Crystal, Symmetry, Method, Remark, Energy of formation [eV per atom]
Ni-Cu-Al compound Ni3CuAl4, P4/mmm, DFT (LDA), doubtful: it includes the strain energy of another functional's geometry, -0.58
Nb2WCN2, Pm, WC, doubtful: it includes the strain energy of another functional's geometry, -0.76
Ag2MnSe2O8, C2/c, PBE+U, -, -1.15
zirconium tungsten molybdenum nitride (ZrWMo2N4), P-3m1, DFT (PBEsol), doubtful: it includes the strain energy of another functional's geometry, -0.76
potassium tin telluride (K4SnTe4), P-43m, DFT (r2SCAN), doubtful: it includes the strain energy of another functional's geometry, -0.94
Y3TiO6, Cm, MACE-MPA-0 (machine-learned potential), -, -3.47
Ga2NBr, P3m1, rVV10, -, -0.29
vanadium nickel silicide (VNiSi), F-43m, DFT (PBEsol), -, -0.36
Al3PAs2, P3m1, rSCAN, doubtful: it includes the strain energy of another functional's geometry, -0.68
MoReS2Se2, P-6m2, PBE+D3(BJ), -, -0.53
NbSbO5, Cc, optB88-vdW, doubtful: it includes the strain energy of another functional's geometry, -2.24
GaAlBi2, Cm, revPBE+D3, doubtful: it includes the strain energy of another functional's geometry, 0.05